According to HSEsol, the lanthanum lutetium oxide LaLuO<sub>3</sub> (P3m1, No. 156) has a calculated bandgap energy of 5.64 eV. In experiments on LaLuO3 (perovskite, Pnma), the optical gap is 5.6 eV. At the Tersoff (force field) level, SiGe (Pmma) (+1% biaxial strain in the (001) plane) shows an atomic volume of 21.5 A^3/atom. At the PBEsol level, Pt<sub>2</sub>GeSi (P2<sub>1</sub>/m, No. 11) ((001) in-plane biaxial strain of +1%, no out-of-plane cell relaxation) shows a mean nearest-neighbour distance of 2.445 Å, a d<sub>min</sub>(Pt–first shell) of 2.408 Å and a largest Pt–ligand distance in the first coordination shell of 3.098 Å. At the TPSS level, Al<sub>3</sub>NP<sub>2</sub> (P3m1, No. 156) (remark: doubtful: the gap is so narrow that the bands may be inverted) shows a reciprocal of the direction-averaged inverse hole effective mass of 0.366 m₀. According to PBE, the gallium aluminum phosphide GaAl<sub>4</sub>P<sub>5</sub> (I-4, No. 82) has a lattice constant a of 8.706 Å, a c lattice constant of 5.506 Å, a theoretical density of 2.647 g/cm³ and a mean nearest-neighbour distance of 2.383 Å. According to PBE, Ge2Sn3SiN8 (Pm) (+1.5% biaxial strain in the (100) plane) has a CBM effective mass of 0.17 m₀. According to PBEsol, a 2D sheet of BiInSe<sub>2</sub>Te (+0.5% equibiaxial in-plane strain) has a strain energy per atom of 0.225 meV per atom and an avg. in-plane σ<sub>2D</sub> (tension > 0) of 0.417 N/m. According to PBE, the iridium cobalt palladium silicide IrCo<sub>2</sub>PdSi<sub>4</sub> (Pm, No. 6) has a calculated bandgap energy of 0.00 eV. At the AM05 level, the sodium oxide NaO (P4/mmm, No. 123) shows an electronic DOS in a window of about ±0.4 eV centered on the Fermi energy of 0.631 states/eV per atom and a total-energy difference E − E_P-62m of 430.5 meV per atom. At the PBEsol level, Nb2MnSi6 (C222) shows a net magnetization of 0.10 μB per atom. According to SevenNet-l3i5+D3(BJ) (machine-learned potential), BaAgAs (P63/mmc) (+1.5% uniaxial strain along [0001]) has a strain energy per atom of 0.944 meV per atom and an applied uniaxial stress (σ > 0 for tension) of 0.741 GPa. According to r2SCAN, the tungsten titanium oxide WTi<sub>3</sub>O<sub>8</sub> (C2/m, No. 12) (biaxial ε<sub>∥</sub> = +2%, (001) plane) has a lattice constant a of 9.505 Å, a lattice parameter b of 6.066 Å, a c lattice constant of 4.533 Å, a theoretical density of 5.787 g/cm³, a mean nearest-neighbour distance of 1.976 Å and a d<sub>min</sub>(W–first shell) of 1.961 Å. At the HSE06@PBE level, GaAlBSb<sub>3</sub> (C222<sub>1</sub>, No. 20) shows a calculated minimum vertical band gap of 0.993 eV. At the TPSS level, GaAl<sub>2</sub>SbAs<sub>2</sub> (P3m1, No. 156) shows an atomic volume of 25.4 A^3/atom. According to PET-OMAD-S (machine-learned potential), Ga3Al2AsSb4 (Imm2) has a formation energy per atom of -0.15 eV atom⁻¹. According to PBE, the scandium gallium oxide ScGa<sub>3</sub>O<sub>6</sub> (R3, No. 146) (uniaxially strained by +2.25% along [11-20], zero transverse strain) has a mean nearest-neighbour distance of 1.974 Å, a d<sub>min</sub>(Ga–first shell) of 1.950 Å and a largest Ga–ligand distance in the first coordination shell of 2.185 Å.